[PBEsol+D3] orthorhombic AgCNS [Pnnm], Ge substituting for S, 1 in 8 (remark: doubtful: it includes the strain energy of another functional's geometry): substitution energy = 1.93 eV
[HSE06 hybrid DFT] CdZn4Se2Te3(11-20) surface [#160], 8.4 Å slab: surface energy = 0.20 J/m2
[r2SCAN meta-GGA] LaPt [Fm-3m], (110) surface, 16.8 Å film: surface energy = 1.08 J/m2
[HSE06 hybrid DFT] MgYCu [P-62m]: density of states within about 0.4 eV of the Fermi level = 0.697 states/eV per atom, shear modulus (Hill average) = 19.81 GPa, Young's modulus (Hill average) = 53.41 GPa, elastic constant C11 = 81.36 GPa, elastic constant C12 = 39.78 GPa, elastic constant C13 = 53.58 GPa
[PET-OMAD-S+D3(BJ) (machine-learned potential)] Sb4Te4Se3S [#1]: bulk modulus = 43 GPa
[PBEsol+DMFT] Mg7NiO8 [#123], In-for-Mg substitution (site 3 of 4), 1/28 substitution: largest lasting moment of a d shell in the paramagnet = 1.899 μB, largest instantaneous moment of a d shell = 1.927 μB
[optPBE-vdW] Mg6Pd5Sn [#71] (remark: doubtful: it includes the strain energy of another functional's geometry): formation energy = -0.63 eV/atom
[DFT (PBEsol)] Ni3AgCu4 [#25], Cd-for-Ag substitution, 1/4 substitution: substitution energy = -0.25 eV
[vdW-DF2] TiTaW2 [Imm2], (010) surface, 9.0 Å film: density of states within about 0.2 eV of the Fermi level = 1.141 states/eV per atom
[r2SCAN+SOC] Au6Ag2Zn3(100) surface [#12], 4.6 Å slab: computed band gap = 0.00 eV
[BEEF-vdW] Ti6C5F [#12], N-for-C substitution (site 2 of 3), 1/20 substitution: density of states within about 0.4 eV of the Fermi level = 0.340 states/eV per atom
[HSE06 hybrid DFT] Pd2SeS3(100) surface [#4], 17.3 Å slab: electron affinity = 4.29 eV